With DFT-PBEsol, we obtain for Al4BAs5 [Imm2] an effective mass of electrons of 0.31 mₑ.
Calculations on an ultrathin sheet of Sb4Se3Te3 [C2/m, No. 12] (1 ML) with r2SCAN+D3(BJ) yield an effective mass of electrons of 0.12 mₑ.
Calculations on ScAl4InN6 (scandium aluminum indium nitride) [C2/m, No. 12] with DFT-PBEsol (remark: doubtful) yield an effective mass of electrons of 0.56 mₑ.
Calculations on HfZr3O8 [P1] with TPSS yield an effective mass of electrons of 1.84 mₑ.
With DFT-PBE, we obtain for Li2ZnGe2O6 [P2] an effective mass of electrons of 0.42 mₑ.
Calculations on Li2NbBiO6 (lithium niobium bismuth oxide) [R-3, No. 148] with DFT (LDA) yield an effective mass of electrons of 0.81 mₑ.
With DFT-PBEsol, we obtain for InGa4P5 [R3m] an effective mass of electrons of 0.13 mₑ.
Calculations on In2ScAlN4 (indium scandium aluminum nitride) [P2/m, No. 10] with revPBE yield an effective mass of electrons of 0.14 mₑ.
Calculations on a sheet of γ-GaSe [R3m] (3 layers) with r2SCAN+D3(BJ) yield an effective mass of electrons of 0.15 mₑ.
With rev-vdW-DF2, we obtain for an ultrathin sheet of SnO2 (tin oxide) [P63mc, No. 186] (2-layer) an effective mass of electrons of 0.30 mₑ.
With DFT-PBEsol, we obtain for TiSnGe4Si2O16 [Pmm2] an effective mass of electrons of 1.09 mₑ.
With DFT-PBE, we obtain for Sn3Si2GeO12 [P1, No. 1] an effective mass of electrons of 0.49 mₑ.
Calculations on Ga2BAl3N6 [P31m] with DFT-PBE yield an effective mass of electrons of 0.29 mₑ.
Calculations on NaLiCO3 [C2/m, No. 12] with DFT-PBE yield an effective mass of electrons of 0.71 mₑ.
Calculations on Ag5Cl3IBr [Imm2, No. 44] with DFT-PBE yield an effective mass of electrons of 0.22 mₑ.
With r2SCAN+rVV10, we obtain for WSSe [Imm2, No. 44] (remark: doubtful) an effective mass of electrons of 0.46 mₑ.